LAK gives N substituting for O in AcOH (F-43m) (1 in 8) a theoretical maximum gap around the Fermi energy of 3.117 eV and a theoretical occupied-unoccupied gap of 0.000 eV.